DFT results

## Cd2 Mg6 Pd1 (P-62m)
DFT-r2SCAN results
Pd-site Vzz: 0.59 ×10²¹ V/m²
asymmetry parameter of the electric field gradient at Pd: 0.00
magnitude of e²qQ/h at the Pd site: 9.41 MHz
highest ν_NQR(Pd): 2.82 MHz
Cd-site Vzz: 6.47 ×10²¹ V/m²
asymmetry parameter of the electric field gradient at Cd: 0.00